Calculated properties

Q: What does RPBE//rev-vdW-DF2 give for NH3 adsorbate on Ru(10-15) predosed with 1.2 dmpd per square nanometre (1.69 nm² cell, dmpd: 2,4-dimethylpentadienyl) (remark: the same calculation in rev-vdW-DF2 missed its lab check on clean surfaces; the clean surface's cell may differ in width)?
A: The change in adsorption energy relative to the clean surface (positive = weaker binding) is 0.12 eV.

Q: What does r2SCAN+rVV10//rev-vdW-DF2 give for Ir(EtCp)(cod) adsorbed on Ir(111) precovered with 3.7 CO per nm² (1.61 nm² cell, cod: 1,5-cyclooctadiene) (remark: the same calculation in rev-vdW-DF2 missed its lab check on clean surfaces; it binds differently on the clean surface)?
A: The change in adsorption energy relative to the clean surface (positive = weaker binding) is -0.15 eV.

Task: estimate the rev-vdW-DF2 result for Rh(MeCp)(chd) adsorbed on Rh(211) precovered with 7.9 O per nm² (1.78 nm² cell, chd: 1,3-cyclohexadiene) (remark: this method missed its lab check on clean surfaces; the layer rearranges into a higher form than its reference, and a lower one may exist; an adsorbate's ring lies on the surface, and has nearly left its metal; it binds differently on the clean surface).
Answer: change in adsorption energy relative to the clean surface (positive = weaker binding) 1.91 eV

Task: estimate the rev-vdW-DF2 result for CH3O adsorbed on a (110) molybdenum surface already carrying 2.3 ethylcyclopentadienyl ligands per square nanometer (1.75 nm² cell) (remark: this method missed its lab check on clean surfaces; the clean surface's cell may differ in width).
Answer: change in adsorption energy relative to the clean surface (positive = weaker binding) 0.45 eV

Q: What does rev-vdW-DF2 give for SiHCl2 adsorbed at Ni/Si-terminated NiSi(111) with 0.6 nm⁻² of pre-adsorbed iPr-dad (1.54 nm² cell, iPr-dad: 1,4-diisopropyl-1,4-diazabutadiene) (remark: this method missed its lab check on clean surfaces; the clean surface's cell may differ in width)?
A: The change in adsorption energy relative to the clean surface (positive = weaker binding) is -0.16 eV.

Task: estimate the RPBE//rev-vdW-DF2 result for CoCp2 adsorbed on Co/Si-terminated CoSi(100) precovered with 10.2 H per nm² (1.56 nm² cell) (remark: the same calculation in rev-vdW-DF2 missed its lab check on clean surfaces; includes a transfer of charge that depends on the cell, and is probably overstated; it binds differently on the clean surface).
Answer: change in adsorption energy relative to the clean surface (positive = weaker binding) -0.06 eV